Computed values

r2SCAN gives interstitial H near the Al₂O₃/Al₀.₂₅Ga₀.₇₅N(0001) interface (4.8 Å inside the amorphous Al₂O₃ from interface 1, where it meets the Ga face (0001) of Al₀.₂₅Ga₀.₇₅N, charge +1 geometry bonded to 1 O, charge -1 geometry bonded to 1 Al) (remark: one site in one model; one charge is only metastable; the H stays a proton, with its electrons on the stack's own atoms; the same calculation in HSE06 missed its lab check) a Fermi level position above the Al₀.₂₅Ga₀.₇₅N VBM where the stable charge state changes between +1 and 0 of 4.03 eV. HSE06 gives near-interface V_Al, SiO₂ on the polar faces of Al₀.₂₅Ga₀.₇₅N (Al₀.₂₅Ga₀.₇₅N side of interface 1 (metal face (0001), against SiO₂), 3.1 Å deep, coordinated by 4 N) (remark: one site in one model; a metastable level; the defect moves or rebonds away from this site; not converged with the cell's size; this method missed its lab check) a Fermi level position above the Al₀.₂₅Ga₀.₇₅N VBM where the stable charge state changes between +3 and +2 of 1.24 eV, a trap level (+3/+2) below EC of Al₀.₂₅Ga₀.₇₅N of 2.48 eV, a +3/+2 CTL referenced to the VBM of amorphous SiO₂ of 2.17 eV and an Ec − E(+3/+2), amorphous SiO₂ of 5.30 eV.